{"compound": "trigonal GaAlAs2 (gallium aluminum arsenide)", "space_group": "P3m1, #156", "system": "+3.6% biaxial strain in the (0001) plane", "method": "PBEsol", "hole eff. mass (directional harmonic avg.) [mₑ]": 0.120}
{"compound": "monoclinic Pb3HfTi2O9 (lead hafnium titanium oxide)", "space_group": "Pm, #6", "method": "PBEsol", "remark": "doubtful", "hole eff. mass (directional harmonic avg.) [mₑ]": 0.504}
{"compound": "rhombohedral GaAl6P7 (gallium aluminum phosphide)", "space_group": "R3m, #160", "method": "PBEsol", "hole eff. mass (directional harmonic avg.) [mₑ]": 0.347}
{"compound": "orthorhombic Mg2Zn3O5 (magnesium zinc oxide)", "space_group": "Imm2, #44", "method": "LDA", "remark": "doubtful", "hole eff. mass (directional harmonic avg.) [mₑ]": 0.788}
{"compound": "rhombohedral Y2O3 (yttrium oxide)", "space_group": "R-3c, #167", "system": "+1.5% biaxial strain in the (0001) plane, other dimensions held", "method": "PBE", "remark": "doubtful", "hole eff. mass (directional harmonic avg.) [mₑ]": 2.407}
{"compound": "cubic CaTiO3 (calcium titanium oxide)", "space_group": "Pm-3m, #221", "system": "on the lattice of CaZrO3", "method": "PBE", "remark": "doubtful", "hole eff. mass (directional harmonic avg.) [mₑ]": 1.341}
{"compound": "rhombohedral InAlSb2 (indium aluminum antimonide)", "space_group": "R3m, #160", "system": "-2% uniaxial strain along [0001]", "method": "r²SCAN", "hole eff. mass (directional harmonic avg.) [mₑ]": 0.109}
{"compound": "rhombohedral TiO2 (titanium oxide)", "space_group": "R-3m, #166", "method": "PBEsol", "remark": "doubtful", "hole eff. mass (directional harmonic avg.) [mₑ]": 1.290, "measured": "TiO2 (anatase, I41/amd): hole mass 0.8 m_e"}
{"compound": "orthorhombic Ge2SnSiO8", "space_group": "Pmmm, #47", "method": "r²SCAN", "hole eff. mass (directional harmonic avg.) [mₑ]": 1.490}
{"compound": "monoclinic Na3In2Cl5 (sodium indium chloride)", "space_group": "C2/m, #12", "system": "on the lattice of Na3Ag2Cl5", "method": "PBE", "remark": "doubtful", "hole eff. mass (directional harmonic avg.) [mₑ]": 1.219}
{"compound": "trigonal LiBS2", "space_group": "P3m1, #156", "system": "+2% uniaxial strain along [0001], other dimensions held", "method": "rev-vdW-DF2", "remark": "doubtful", "hole eff. mass (directional harmonic avg.) [mₑ]": 0.857}
{"compound": "defect chalcopyrite ZnGa2S4", "system": "-2% biaxial strain in the (001) plane", "method": "AM05", "hole eff. mass (directional harmonic avg.) [mₑ]": 0.437, "energy relative to the unstrained structure [meV per atom]": 3.829, "average in-plane normal stress (+ tensile, − compressive) [GPa]": -1.475}
{"compound": "rhombohedral InGaAl2Se6 (indium gallium aluminum selenide)", "space_group": "R3, #146", "method": "PBEsol", "remark": "doubtful: the gap is so narrow that the bands may be inverted", "hole eff. mass (directional harmonic avg.) [mₑ]": 0.481}
{"compound": "trigonal MgZnO2 (magnesium zinc oxide)", "space_group": "P3m1, #156", "system": "+0.5% biaxial strain in the (0001) plane", "method": "PW91", "hole eff. mass (directional harmonic avg.) [mₑ]": 0.864, "energy relative to the unstrained structure [meV per atom]": 0.420, "average in-plane normal stress (+ tensile, − compressive) [GPa]": 1.008}
{"compound": "SnSi2O6", "space_group": "C222", "system": "at 2.5 GPa", "method": "PBE", "remark": "doubtful", "hole eff. mass (directional harmonic avg.) [mₑ]": 1.835}
{"compound": "LuScTa2O8", "space_group": "C2", "system": "-3% biaxial strain in the (001) plane, other dimensions held", "method": "PBE", "hole eff. mass (directional harmonic avg.) [mₑ]": 2.180, "average in-plane normal stress (+ tensile, − compressive) [GPa]": -12.44}
{"compound": "GeSe", "system": "freestanding sheet, +0.8% uniaxial strain along a shortest lattice vector", "method": "PBEsol", "hole eff. mass (directional harmonic avg.) [mₑ]": 0.117, "energy relative to the unstrained structure [meV per atom]": 0.277, "in-plane uniaxial stress (+ tensile, − compressive) [N/m]": 0.335}
{"compound": "rhombohedral ZnSnO3 (zinc tin oxide)", "space_group": "R3c, #161", "system": "-3.6% biaxial strain in the (0001) plane, other dimensions held", "method": "rev-vdW-DF2", "hole eff. mass (directional harmonic avg.) [mₑ]": 1.953, "energy relative to the unstrained structure [meV per atom]": 40.35, "average in-plane normal stress (+ tensile, − compressive) [GPa]": -17.25}
{"compound": "Pt4SeS7", "system": "sheet, +0.5% biaxial strain in its plane", "method": "GLLB-SC", "hole eff. mass (directional harmonic avg.) [mₑ]": 0.970}
{"compound": "rhombohedral InScZnO4 (indium scandium zinc oxide)", "space_group": "R3m, #160", "method": "LDA", "remark": "doubtful", "hole eff. mass (directional harmonic avg.) [mₑ]": 1.841}
{"compound": "monoclinic Pb5CdTe6 (lead cadmium telluride)", "space_group": "C2/m, #12", "method": "LAK", "hole eff. mass (directional harmonic avg.) [mₑ]": 0.261}
{"compound": "trigonal W3MoS2Se6", "space_group": "P3m1, #156", "system": "-2.4% uniaxial strain along [11-20]", "method": "PBE+D3(BJ)", "hole eff. mass (directional harmonic avg.) [mₑ]": 1.126, "energy relative to the unstrained structure [meV per atom]": 7.658, "stress along the uniaxial loading direction (positive for tension) [GPa]": -5.352}
{"compound": "orthorhombic GaAlBP3", "space_group": "C2221, #20", "method": "PBE", "hole eff. mass (directional harmonic avg.) [mₑ]": 0.313}
{"compound": "rhombohedral Pb5S2Se2Te", "space_group": "R-3m, #166", "method": "PBEsol", "remark": "doubtful: the gap is so narrow that the bands may be inverted", "hole eff. mass (directional harmonic avg.) [mₑ]": 0.105}